Compound  Space group  Functional  Lowest direct band-to-band transition energy minus band gap in DD-r2SCANH [eV]
BiBO3  R-3c  DD-r2SCANH with spin-orbit coupling  0.00
Ba2IF3  P4/nmm  DD-r2SCANH with spin-orbit coupling  0.00